r2SCAN meta-GGA predicts that the point defect Sb$_\text{Ge}$ (4-fold site) in MgGe$_{2}$O$_{5}$ (space group C2/c) (1 in 8) has a unit-cell edge length a of 7.241 Å, a unit-cell parameter b of 8.211 Å, a c lattice constant of 7.109 Å, a ⟨d$_{NN}$⟩ (dopant site, 4-fold coordination) of 1.967 Å and a volume change per atom of 2.625 %.

r2SCAN meta-GGA gives CaSnSeO$_{6}$ (space group P312) a unit-cell edge length a of 5.129 Å, a c lattice constant of 5.007 Å, a volumetric mass density of 4.858 g/cm³, an average nearest-neighbor distance of 1.906 Å and a mean nearest-neighbour (NN) distance of selenium for a coordination number of 6 of 1.815 Å.

r2SCAN meta-GGA predicts that the point defect I$_\text{S}$ (site 5 of 7) in Cd$_{2}$Zn$_{5}$S$_{7}$ (space group R3m) (1 in 21) has a unit-cell edge length a of 3.937 Å, a c lattice constant of 68.36 Å, a ⟨d$_{NN}$⟩ (dopant site, 4-fold coordination) of 2.810 Å and a volume change per atom of 3.401 %.

r2SCAN meta-GGA gives the point defect Pd$_\text{Ta}$ in Ba$_{2}$LaTaO$_{6}$ (space group R$\bar{3}$) (1 in 4) a unit-cell edge length a of 6.125 Å, a c lattice constant of 14.81 Å, a ⟨d$_{NN}$⟩ (dopant site, 6-fold coordination) of 1.986 Å and a volume change per atom of -0.962 %.